DFT results

r2SCAN+D3(BJ) gives ZrSe5 in Cmcm an energy of formation of -0.79 eV per atom.
OFR2 predicts that Ba2Sr2Zn in I4/mmm (+2.25% uniaxial strain along [100], other dimensions held) has a density of states within about 0.2 eV of the Fermi level of 1.260 states/eV per atom.
r2SCAN meta-GGA gives AlAgSr₂ in P2₁/m, no. 11 a bulk modulus of 29 GPa.
PBEsol+D3(BJ) predicts that Ga₂In₄P₃As₃ in P4̄m2, no. 115 (remark: doubtful: it includes the strain energy of another functional's geometry) has an energy of formation of -0.17 eV per atom.
HSE06 hybrid DFT predicts that AgLi₂AsI₆ in R3̄, no. 148 (at 4 GPa) has a volume of 27.8 Å³ per atom.
EAM (force field) gives Pt3CuAl3 in R3m (remark: doubtful: it relaxed to a cell whose proportions differ from the given one's by over 8%; without LO-TO splitting) a top optical phonon of 289 cm⁻¹.
HSE06 hybrid DFT predicts that HgZn4S3Se2 in Imm2 has a calculated smallest direct gap of 1.840 eV, a shear modulus (Hill average) of 27.99 GPa, a Young's modulus (Hill average) of 73.64 GPa, a Poisson's ratio (Hill average) of 0.315, a longitudinal speed of sound in a polycrystal of 4.413 km/s and a transverse speed of sound in a polycrystal of 2.292 km/s.
r2SCAN meta-GGA predicts that YHf4Mn5 in P4/mmm has an energy of formation of -0.02 eV per atom.
r2SCAN+rVV10 gives Mo₂RuSiN₂ in P4mm, no. 99 (remark: doubtful: it includes the strain energy of another functional's geometry) an energy of formation of -0.31 eV per atom.
MACE-MPA-0 (machine-learned potential) predicts that Cu₂RuAl₂ in I4/mmm, no. 139 (remark: without LO-TO splitting) has a top optical phonon of 336 cm⁻¹.
r2SCAN50+SOC gives AgCuSbO₃ in Pc, no. 7 a calculated band gap of 5.70 eV.
PET-OMat-S (machine-learned potential) predicts that MnSi in Pm3̄m, no. 221 has a shear modulus (Hill average) of 54.39 GPa, a Young's modulus (Hill average) of 148.9 GPa, an elastic constant C11 of 223.3 GPa, an elastic constant C12 of 171.8 GPa, an elastic constant C44 of 89.31 GPa and a Poisson's ratio (Hill average) of 0.369.
DFT-LDA gives NaHS in Pmc21 a volume of 19.8 Å³ per atom.
TPSS predicts that AuAgS in Ima2, no. 46 has a median energy of the optical transitions of 3.574 eV.
vdW-DF gives BiAlS in Cmc2₁, no. 36 (-3% biaxial strain parallel to (001), zero out-of-plane strain) a density of states within about 0.2 eV of the Fermi level of 0.137 states/eV per atom and a mean in-plane stress, positive in tension of -2.939 GPa.
OFR2 gives L12 Cu₃Ag in Pm3̄m, no. 221 an energy of formation of 0.09 eV per atom.